crystal & space group & method & mean distance from As to its 5 nearest neighbours [Å] \\
\hline
LiNi$_{2}$AsP & Cmcm, no. 63 & DFT-PBEsol & 2.324 \\
Ti$_{4}$Bi$_{2}$Sb$_{5}$As & Amm2, no. 38 & DFT-r2SCAN & 2.853 \\
Li$_{2}$Ni$_{4}$AsP$_{3}$ & Amm2, no. 38 & DFT-PBEsol & 2.310 \\